HSE06 at r2SCAN's lattice predicts that the P-Ge pair ($\mathrm{P_{N}}$–$\mathrm{Ge_{Ga}}$) in wurtzite GaN (defect charge +1, Cs point symmetry) has a P–Ge bond length at the defect of 2.175 Å.